{"compound": "Zr8N5", "space_group": "P-4m2", "system": "(100) surface, ending in Zr4N2 over Zr4N3", "method": "r2SCAN meta-GGA", "work function Φ [eV]": 3.20}
{"compound": "alpha-quartz silicon dioxide", "system": "interstitial F next to interstitial F", "method": "HSE06 hybrid DFT", "remark": "shallow levels aren't counted", "most negative thermodynamically stable charge state [e]": -2}
{"compound": "PtSm2BaO5", "space_group": "P4/mbm", "system": "O interstitial", "method": "r2SCAN with HSE06 band edges", "remark": "further charges may be stable; 4f levels left out", "transition level ε(−1/0) measured from the VBM [eV]": 1.50, "transition level ε(−1/0) measured down from the CBM [eV]": 2.40, "transition level ε(−2/−1) measured from the VBM [eV]": 2.67, "transition level ε(−2/−1) measured down from the CBM [eV]": 1.23}
{"compound": "CdHg3S4", "space_group": "Pmn2_1", "system": "vanadium substitutional on Cd, at the allowed chemical potentials that minimize its formation energy", "method": "r2SCAN+rVV10 with HSE06 band edges", "remark": "further charges may be stable", "formation energy at the VBM for charge state +3 [eV]": -0.84, "formation energy at the VBM for charge state +2 [eV]": -0.56, "formation energy at the VBM for charge state +1 [eV]": -0.23}